Simulation summary

Crystal & Case & Theory & Mean bond length from In to the ligand's carbonyl O [Å] & Mean bond length from In to water [Å] & Number of hydrogen bonds donated to the outer waters & Number of hydrogen bonds accepted from the outer waters \\
\hline
[In(C$_5$H$_7$O$_2$)$_2$(H$_2$O)$_2$]⁺ in aqueous solution & octahedral, singlet, ligand bound by 4 carbonyl O; ligand, in any protonation state: acetylacetonate & B3LYP-D4/C-PCM with 12 explicit outer waters & 2.160 & 2.185 & 4 & 3 \\